Computed values

[HISS] LaAgZn₂ (F4̄3m, #216), at the lattice parameters of ScAgZn₂: density of states within about 0.2 eV of the Fermi level = 0.252 states/eV per atom, mean Fermi velocity = 6.429 10⁵ m/s
[HSE06] Ca₄Cu₃AuGa₂ (Cm, #8), under biaxial strain of +2% in the (001) plane: density of states within about 0.2 eV of the Fermi level = 0.354 states/eV per atom, energy relative to the unstrained cell = 5.827 meV/atom, mean in-plane stress, positive in tension = 2.029 GPa
[rev-vdW-DF2] NaCl-type scandium monosulfide: density of states within about 0.2 eV of the Fermi level = 0.516 states/eV per atom, mean Fermi velocity = 7.428 10⁵ m/s
[optB88-vdW+SOC] VRuRhZn (F-43m): density of states within about 0.2 eV of the Fermi level = 0.294 states/eV per atom
[HSE06] B19 MoIr (Pmma, #51), under biaxial strain of +2% in the (001) plane: density of states within about 0.2 eV of the Fermi level = 0.521 states/eV per atom, mean Fermi velocity = 6.684 10⁵ m/s, energy relative to the unstrained cell = 25.55 meV/atom, mean in-plane stress, positive in tension = 13.71 GPa
[PBEsol] Ru₂NiAl₃ (P3̄m1, #164), +4.5% biaxial strain in (0001), no Poisson relaxation: density of states within about 0.2 eV of the Fermi level = 0.262 states/eV per atom, energy relative to the unstrained cell = 70.12 meV/atom, mean in-plane stress, positive in tension = 17.68 GPa
[WC] Ni₃Sn (P6₃/mmc, #194), +1.6% biaxial strain in (101̄0), no Poisson relaxation: density of states within about 0.2 eV of the Fermi level = 0.641 states/eV per atom
[optB86b-vdW] ordered RhIn₀.₂Al₀.₈ (P4/mmm, #123): density of states within about 0.2 eV of the Fermi level = 0.275 states/eV per atom